DD-r2SCANH gives rhombohedral La₂MoWN₆ (R3) an E_onset (α = 10 μm⁻¹) of 2.419 eV, a power reflection coefficient at 589 nm of 37.30 %, a refractive index n (λ = 589 nm) of 4.137, an imaginary refractive index (589 nm) of 0.067, a refractive index n (λ = 193 nm) of 2.042 and an imaginary refractive index (193 nm) of 1.364.
CHGNet 0.3.0 (machine-learned potential) predicts that rhombohedral Ag₆AsPO₈ (R3) ((101̄0)-plane biaxial strain: -4.5%, cell clamped out of plane) has a strain energy E_s of 21.21 meV atom⁻¹ and an average in-plane stress (tensile positive) of -6.080 GPa.
PET-OMat-S (machine-learned potential) gives Ti2TaCo (I4/mmm) a frequency of the lowest Γ-point optical mode (negative values denote imaginary frequencies) of 90.11 cm⁻¹.
TM predicts that rhombohedral NbSn₂S₃Se₃ (R3) (pressure: 6 GPa) (remark: doubtful: the average over energy may be far from the value at the Fermi level itself, and can even change the other way) has a near-Fermi-level density of states (DOS, window half-width ≈ 0.2 eV) of 0.233 states/eV per atom.